DFT results

Calculations on an H atom (of a hydroxyl; nearest O at 0.991 and 1.71 Å; its O has Ga at 1.87 Å (which has 4 O), In at 2.21 Å (6 O)) at interstitial H (charge +1; as a hydroxyl; nearest metals Ga at 2.4 Å, Ga at 2.5 Å, In at 2.5 Å, In at 2.6 Å and Zn at 3.3 Å) in amorphous InGaZnO4 (a-InGaZnO4) with LAK on r²SCAN geometries (remark: such values missed their lab check, which had only other elements; a learned potential made the glass) yield a ²H quadrupolar coupling constant (C_Q) of 0.207 MHz and an asymmetry parameter η of the electric field gradient tensor of 0.14.